(101̄1) GeSb₂Te₄ surface in R3̄m, 7.3 Å film; DFT-PBE; electronic density of states near the Fermi level (within about 0.2 eV): 0.483 states/eV per atom
InBP₂, (112̄0) slab, about 7 Å thick (on the ordered crystal's own axes), with Sb for the outermost P; DFT (LDA); calculated E_gap: 0.3 eV